* β-Si<sub>3</sub>N<sub>4</sub>, (0001) facet, 5.8 Å thick: DFT-LDA (remark: doubtful: it includes the strain energy of another functional's geometry) surface formation energy 3.00 J/m²; vs measured: Si3N4 (phase not stated): mean surface energy 1.8 J/m² (clean powder)